When the gas-phase dissociative ionization e⁻ + WF5(OtBu) → WF4(OtBu) + F⁺ + 2 e⁻ is calculated with PBE0-D3(BJ)//ωB97X-D3(BJ) (remark: not checked against measurements), the thermochemical onset at 0 K is 22.44 eV. When a parallel bilayer of CdI2-type ZnCl2 on H-MoTe2 sliding from AbA BcA to AbA CaB stacking (sites lettered from the bottom, anions in capitals, strained to a common lattice) is calculated with rev-vdW-DF2 (remark: not checked against measurements), the lattice constant is 3.532 Å, the change in the electrostatic potential step (top vacuum minus bottom vacuum) is 37.7 mV and the switchable 2D polarization (half the absolute change in out-of-plane dipole moment per unit area) is 0.167 pC/m. We ran RPBE//r²SCAN+rVV10 on the reaction Ga(CH3)3(g) → Ga(CH3)2* + CH3* (dissociative adsorption; Ga(CH3)2 goes to the N atom and CH3 to the Ga atom) at two bonded surface atoms (bare Ga and bare N) on clean (10-10) surface of GaN (1.32 nm² cell) (remark: not checked against measurements) and found that its binding energy before reaction (negative if bound) is -0.15 eV and its reaction energy with the separated reactants as the zero of energy, to the product is -1.19 eV. When the monoanion [Hf(HPO4)(OH)3(H2O)2]⁻ in water solution (octahedral, singlet, ligand bound by 1 phosphoryl O, protonated at phosphoryl O; ligand, in any protonation state: phosphate) is calculated with B3LYP-D4/C-PCM with 12 explicit outer waters, the avg. d(Hf–O_phosphoryl) is 2.083 Å, the average Hf–OH bond length is 2.044 Å, the mean bond length ⟨Hf–O_w⟩ is 2.284 Å, the no. of H-bonds donated to outer H₂O is 5 and the n_HB accepted from outer-shell waters is 9. We ran r²SCAN on r²SCAN+rVV10 geometries on a surface Si atom (bonded to 3 Co and 3 Si, and to N of the adsorbate; level with the adsorbate-free surface's top heavy atom) beside intact adsorbed tBuNH2 on bare CoSi2(111), ending in a Si-Co-Si trilayer (coverage 0.91 per nm²) and found that its Q_Bader of Si (ground state) is 0.86 e and its Bader atomic charge q(Si) in the core-hole final state, hole charge counted is 0.01 e. We ran r2SCAN meta-GGA on Ti-for-Ru substitution at the Σ5 (310)[001] symmetric tilt grain boundary in RuAl of CsCl type (one solute atom per 0.84 nm²) (remark: not checked against measurements) and found that its Rice-Wang embrittlement energy per solute atom, signed negative for embrittlers and positive for cohesion enhancers, solute at its lowest-energy site on either fracture surface is -0.61 eV, its ΔW_sep per unit area with the solute on its preferred fracture surface, at the most stable site is -0.12 J/m2 and its segregation energy at the free surface for the solute in its preferred site on either fracture surface, zero at a substitutional site in bulk RuAl (negative = segregates) is -2.11 eV. When interstitial H in amorphous In-Ga-Zn-O with an In:Ga:Zn atomic ratio of 5:1:3 (168-atom sample no. 6) is calculated with DD-PBE0 + transition-state theory with r²SCAN prefactors (remark: a learned potential made the glass; the activation energy is too high, to judge by measurements), the Arrhenius E_a of defect diffusivity D, charge +1, 100–400 °C is 1.34 eV and the log10 of the frequency factor D_0 for diffusion in cm²/s, charge +1, 100–400 °C is -0.9. We ran ωB97M(2)//PBE0-D3(BJ) on the gas-phase reaction RuOF4 → RuOF3 + F (remark: not checked against measurements) and found that its ΔH_r(T = 298 K) is 298.0 kJ mol⁻¹. When Rh(CH3C(O)CHC(CH2)O)(acac)2 adsorbed on Rh(111) precovered with 15.9 Si per nm² (1.57 nm² cell, acac: acetylacetonate) is calculated with rev-vdW-DF2, the minimum bond length from adsorbed-species rhodium to surface silicon is 2.23 Å, the minimum bond length from adsorbed-species carbon to surface silicon is 1.96 Å, the minimum bond length from adsorbed-species oxygen to surface silicon is 1.66 Å, the largest C-C bond length inside the adsorbate is 1.53 Å, the longest carbon-oxygen bond length in the adsorbate is 1.45 Å and the longest rhodium-oxygen bond length in the adsorbate is 2.35 Å. When the gas-phase reaction Se(SiMe3)2 + H2O → Se(SiMe3)(OH) + SiHMe3 is calculated with PBE0-D3(BJ) (remark: not checked against measurements; the barrier from the reactants' complex may be much higher), the one-step barrier height in enthalpy at 298 K with respect to the free reactants is 380.3 kJ mol⁻¹ and the entropy of activation at 298 K and 1 bar (elementary step, from separated reactants) is -125 J/(mol K). We ran PBE0-D3(BJ)/SMD//B3LYP-D4 on H2PO4⁻-assisted hydrolysis of the Si–O bond in Si(OH)3-OSi(OH)3 (SiO2 cluster model) in aqueous solution (3 further explicit waters, etchant at 1 mol/L, an alternative to the lowest path found, associative path) (remark: this method missed its lab check) and found that its ΔG‡(25 °C, largest rise from reactants or any earlier minimum) is 71.3 kJ mol⁻¹. When W substituting for Pt at the (111) coherent twin boundary in platinum in Fm-3m is calculated with r2SCAN meta-GGA (remark: not checked against measurements; the reference site may not be converged), the E_seg at the site nearest the fault plane, negative for binding is -0.063 eV. We ran DFT (PBEsol) on a single Cu adatom at an A step (with a square microfacet), with In in every second site of its edge, of Cu(111) (remark: the same calculation in r2SCAN+rVV10 missed its lab check on metal adatoms; the adatom is metastable, as it's lower once it enters or rearranges the surface; the added element's arrangement is assumed) and found that its adatom binding energy at the foot of the step, relative to the free atom (negative if bound) is -3.762 eV. We ran ωB97M-V/C-PCM//B3LYP-D4 on the aqueous cleavage of the Y-O bond of YCl2(H2O)-OY(OH)2(H2O) (a cluster model of Y2O3) by water (3 further explicit waters, in pure water, hydrolysis) (remark: this method missed its lab check; includes the metal's uptake of water; the metal may hold too few waters; forms with a further bridge, which can be much lower, were left out) and found that its G(reactant complex) − G(separated reactants) at 25 °C is -137.8 kJ mol⁻¹, its free energy barrier to Y–O bond breaking measured from the isolated reactants at 25 °C is -101.1 kJ mol⁻¹ and its free energy of the product complex with respect to the isolated reactants at 25 °C is -113.7 kJ mol⁻¹. We ran a mean-field microkinetic model on r²SCAN+rVV10//rev-vdW-DF2 (worse than guessing on published processes) on three-step thermal ALD of IrSi (Ir(CH2CHCH2)(CO)3/SiHCl3/H2) on the Si termination of IrSi(011) (axis convention b < a < c) (doses: 10 Pa for 2 s then 100 Pa for 10 s then 100 Pa for 10 s, with 5 s purges) (remark: this model missed its lab check; growth from the precursor alone may be false; the model has no sink for the precursor's carbon, so any that stays limits growth; unlimited, CVD-like growth from an endless supply of gas, off the film's composition, with solid C favoured) and found that its net per-cycle Ir growth at 300 °C is 2.5 atoms/nm², its net per-cycle Si growth at 300 °C is 0.69 atoms/nm², its net per-cycle Ir growth at 400 °C is 21 atoms/nm² and its net per-cycle Si growth at 400 °C is 2.2 atoms/nm². We ran BEEF-vdW on rescaled rev-vdW-DF2 geometries on the PtSi(011) slab with one Ni atom substituted at the Pt site 1.0 Å below its Si-terminated surface (axes b < a < c) (remark: the same calculation in rev-vdW-DF2 missed its lab check on pure metals) and found that its Ni-for-Pt replacement energy (reference states: ferromagnetic solid for Ni, elemental solid for Pt) is 0.51 eV and its segregation energy relative to the equivalent site 4.0 Å below the surface (negative if this site is favored) is 0.23 eV. When a free Pt⁰ atom (lowest spin-unrestricted state found) is calculated with scalar-relativistic r²SCAN, the highest occupied orbital energy is -5.54 eV. When the reaction [C6H5N]H* + HfCpCl3 → [C6H5N]Hf(C5H5)Cl2* + HCl (HfCpCl3 = trichloro(cyclopentadienyl)hafnium) at a full inhibitor layer of aniline (bound by aniline → C6H6N* + ½ H2; 1.9 per nm²) on pristine Ru(0001) (1.57 nm² cell, gas at 10 Pa) is calculated with transition-state theory on optB88-vdW//r²SCAN+rVV10 (remark: not checked against measurements; a higher saddle may lie on the way; from a constrained structure, not a true saddle; the true top may be higher; with estimated vibrations), the log10 of the rate constant from the adsorbed state in s⁻¹ at 250 °C is -3.7. We ran DFT-LDA on wurtzite AlN carrying Zn on the cation sublattice at 4.17% site occupancy and O on the anion sublattice at 4.17% site occupancy (stress-free, one quasi-random Al46Zn2N46O2 cell) (remark: the same calculation in r2SCAN+rVV10 missed its lab check) and found that its thickness coupling coefficient kt² is 7.8 %. We ran LAK on r²SCAN geometries on an O atom (bonded to 2 In and 1 Ga; 3.99 Å from the defect) at interstitial H (charge -1; as a hydroxyl; nearest metals Ga at 2.4 Å, Zn at 2.6 Å, In at 2.6 Å, Ga at 3.0 Å and Ga at 3.1 Å) in a-InGaZnO4 (low density, 4.75 g/cc) (remark: such values missed their lab check; a learned potential made the glass; metals trap two of the electrons, and in HSE06 such forms are almost never as stable as charge +1; includes a lasting rearrangement of the glass) and found that its ¹⁷O NMR quadrupolar coupling parameter C_Q is 3.58 MHz. We ran HSE06 on r²SCAN geometries on an In atom (with a share of the trapped electrons; neighbours O at 2.04, 2.18 and 2.31 Å; nearest metal In at 2.71 Å; 3.06 Å from the defect) at interstitial H (charge -1; as a hydroxyl; nearest metals Zn at 2.2 Å, In at 2.6 Å, Zn at 2.9 Å, In at 3.1 Å and In at 3.1 Å) in amorphous In-Zn oxide (In:Zn = 2:1) (remark: such values missed their lab check, which had only other elements; a learned potential made the glass; the structure isn't a minimum in HSE06; it may ionize in a larger cell; metals trap two of the electrons, and in HSE06 such forms are almost never as stable as charge +1; includes a lasting rearrangement of the glass) and found that its ¹¹⁵In nuclear quadrupole coupling constant (C_Q) is -460 MHz and its asymmetry parameter of the nuclear quadrupole interaction is 0.64. We ran HSE06-D3(BJ)//r²SCAN+rVV10 on the reaction Si2H6(g) → Si2H5* + H* (dissociative adsorption) at the two atoms of one dimer (bare Si and bare Si) on 2×1 reconstruction of the clean Si(001) surface (2.36 nm² cell) (remark: r2SCAN+rVV10 missed its lab check on barriers) and found that its E_a (relative to the adsorbed state) is 0.23 eV, its TS energy vs. separated reactants is -0.60 eV, its reverse activation energy is 2.09 eV and its overall energy barrier (largest rise from any state to a later one) is 0.23 eV. We ran PBEsol ΔSCF on r²SCAN+rVV10 geometries on a C atom (bonded to H and 2 C, and to 2 Mo of the surface; one of 2 alike) of intact adsorbed (2,4-dimethylpentadienyl)(ethylcyclopentadienyl)ruthenium on bare Mo(110) (coverage 0.89 per nm²) (remark: not checked against measurements; partly dissociated, with a bond stretched by over 18%) and found that its core-level C 1s binding-energy shift (relative to C bonded to H, 2 C and Ru in gaseous Ru(EtCp)(dmpd), 1.43, 1.43 and 2.19 Å from its heavy neighbours, after adding the adsorbate-free surface's work function) is -0.84 eV. When Zn in place of one Si atom in the top plane of the Co/Si-terminated CoSi(100) surface is calculated with BEEF-vdW on rescaled rev-vdW-DF2 geometries (remark: the same calculation in rev-vdW-DF2 missed its lab check on pure metals), the segregation energy relative to the equivalent site 4.4 Å below the surface (negative if this site is favored) is -0.39 eV.